Calculated properties

Within r2SCAN, ordered Cs0.5Na0.5Sn in No. 14 (spin-unpolarized) is found to have a computed bandgap energy of 1.17 eV.